TiTa2Sb (P42/mmc), Hf substituting for Ti, 1 in 8 by PBEsol -> DOS near E_F (about ±0.4 eV) 0.986 states/eV per atom
Zr2WTi2C5 (R-3m), P substituting for C (next to 6 Ti), 1 in 20 by OFR2 (remark: doubtful: it includes the strain energy of another functional's geometry) -> substitution energy E_sub 0.50 eV
Ti2AlN (R3m), neutral Ti vacancy (site 2 of 2), 28-atom cell, from the pure elements by r²SCAN -> energy of formation 3.49 eV
Cd2BeTe3 (Cmc21) by AM05 (remark: doubtful: it includes the strain energy of another functional's geometry) -> E_f -0.36 eV/atom